r2SCAN-D4//ωB97X-D3(BJ) gives the gas-phase dissociative electron attachment e⁻ + SnEtCl3 → SnEtCl2⁻ + Cl (remark: not checked against measurements) a thermochemical threshold at 0 K of 0.74 eV.